DFT results

crystal & case & functional & B-P distance [Å] \\
\hline
gaseous B(PH3)⁺ & singlet, cation of: (phosphine)boron & ωB97X-D3(BJ) & 2.227 \\